Simulation summary

PBEsol run on Bi2RuFeO6 (space group R3), Pb substituting for Fe, 1 in 4 (remark: not the ground state) finished: cell parameter a = 5.698 Å, length of lattice vector c = 13.32 Å, average bond length at the dopant site (6 nearest neighbors) = 2.386 Å, relative change in volume per atom = 3.178 %
PBEsol run on VMoW2O10 (space group Cm) finished: magnetic moment per atom = 0.11 μB per atom
PBE run on AsBiCaZn2 (space group P3m1, No. 156) finished: mean density of states in a window of roughly ±0.4 eV centred on E_F = 0.103 states/eV per atom
PBEsol run on S5Te3VZr (space group P1, No. 1) finished: mean atomic volume = 22.0 Å³ per atom